First-principles data

compound, symmetry, case, method, result
BaZnOSe, "P3m1, #156", -, PET-MAD-S 1.6 (machine-learned potential), min. optical phonon freq. at Γ (imag. as negative) 76.77 1/cm; average κ_L at 300 K 3.199 W/m·K; lattice thermal conductivity perpendicular to the c axis at 300 K 3.458 W/m·K; c-axis component of the lattice thermal conductivity tensor at 300 K 2.682 W/m·K; orientation-averaged phonon thermal conductivity at 300 K for isotopically pure material 3.227 W/m·K
SiGe, "P-4m2, #115", +2% uniaxial deformation along [100], Tersoff (force field), elastic strain energy 3.796 meV atom⁻¹; uniaxial normal stress (compression negative) 2.870 GPa